First-principles data

Task: estimate the RPBE result for the hop of a single Ga impurity into an adjacent Ru vacancy in Ru (P63/mmc, hexagonal) (jump vector (1, 1, 0) in fractional coordinates, jump length 2.7 Å) (remark: not checked against measurements).
Answer: migration barrier 0.64 eV

Q: What does RPBE give for the jump of one solute Re atom into a neighboring Cu vacancy in Cu (Fm-3m) (2.53 Å jump with fractional vector 0, 0.5, 0.5) (remark: not checked against measurements; not relaxed in its magnetic state)?
A: The migration barrier is 1.04 eV.

Task: estimate the DFT-PBEsol result for the jump of one host W atom into a neighboring W vacancy in W5Si3 (I4/mcm) (2.47 Å jump with fractional vector 0, 0, -0.5, from the 4b W site to an equivalent one) (remark: not checked against measurements).
Answer: migration barrier 2.80 eV

Task: estimate the DFT-r2SCAN result for the hop of a single Ti impurity into an adjacent Mo vacancy in Mo (Im-3m, cubic) (jump vector (0.5, 0.5, 0.5) in fractional coordinates, jump length 2.73 Å) (remark: not checked against measurements).
Answer: migration barrier 1.23 eV

Task: estimate the DFT-PBEsol result for the hop of a single Ge impurity into an adjacent W vacancy in W (Im-3m, cubic) (jump vector (0.5, 0.5, 0.5) in fractional coordinates, jump length 2.74 Å) (remark: not checked against measurements).
Answer: migration barrier 0.15 eV

Q: What does DFT-r2SCAN give for the vacancy-mediated Mo self-diffusion jump in Al-Mo compound Al8Mo3 (C2/m, monoclinic) (Mo(4i) → equivalent site, d = 3.63 Å, fractional (Δx, Δy, Δz) = (0, -1, 0), cell angle β = 101°) (remark: not checked against measurements)?
A: The migration barrier is 6.42 eV.

Q: What does DFT-r2SCAN give for the hop of a single Re impurity into an adjacent Ag vacancy in Ag (Fm-3m, cubic) (jump vector (0, 0.5, 0.5) in fractional coordinates, jump length 2.9 Å) (remark: not checked against measurements; sensitive to the k-points; not relaxed in its magnetic state)?
A: The migration barrier is 0.89 eV.

Q: What does RPBE give for the jump of one solute Ir atom into a neighboring Au vacancy in Au (Fm-3m) (2.92 Å jump with fractional vector 0, 0.5, 0.5) (remark: not checked against measurements; may depend on the cell's size)?
A: The migration barrier is 1.21 eV.

Q: What does DFT-PBEsol give for the vacancy-mediated Zr self-diffusion jump in zirconium silicide Zr2Si (I4/mcm, tetragonal) (jump vector (-0.32, 0, -0.5) in fractional coordinates, jump length 3.38 Å) (remark: not checked against measurements; not relaxed in its magnetic state)?
A: The migration barrier is 2.72 eV.

Task: estimate the DFT-r2SCAN result for the vacancy-mediated Al self-diffusion jump in Zr-Al compound ZrAl (Cmcm, orthorhombic) (jump vector (1, -0.14, 0.5) in fractional coordinates, jump length 4.28 Å) (remark: not checked against measurements; not relaxed in its magnetic state; may depend on the cell's size; another atom leaves its site on the way).
Answer: migration barrier 4.89 eV

Task: estimate the DFT-PBEsol result for the vacancy-mediated Li self-diffusion jump in Al-Li compound Al3Li (Pm-3m, cubic) (jump vector (1, 0, 0) in fractional coordinates, jump length 4 Å) (remark: not checked against measurements).
Answer: migration barrier 2.15 eV

Task: estimate the DFT-PBEsol result for the vacancy-mediated Mo self-diffusion jump in molybdenum silicide Mo5Si3 (I4/mcm, tetragonal) (Mo(16k) → equivalent Mo site, jump distance 2.86 Å, fractional displacement (0, 0.15, -0.5)) (remark: not checked against measurements).
Answer: migration barrier 2.86 eV